Computed values

compound, case, theory, remark, "lasting energy change (of the relaxed slab and whatever left it, at rest, over the untouched slab and the free projectile) [eV]"
F-modified Si(100) (13.5 F nm⁻² added to the bare p(2×2) buckled-dimer reconstruction), "one impact of a neutral 25 eV Ne atom, perpendicular incidence, path 0.72 Å from F lying 1.0 Å above the top and 1.81 Å from Si lying 0.2 Å below the top, slab temperature 0 K", PBEsol on r²SCAN geometries, "not checked against measurements; one trajectory, not a mean; too near zero to tell its sign", -0.09